* Mg3AgZn (Cmcm): r2SCAN elastic constant (C44) 48.6 GPa, elastic constant (C55) 11.7 GPa, elastic constant (C66) 49.3 GPa
* MgCoNiSn (F-43m): r2SCAN elastic constant (C11) 179 GPa, elastic constant (C12) 88.4 GPa, elastic constant (C44) 96.7 GPa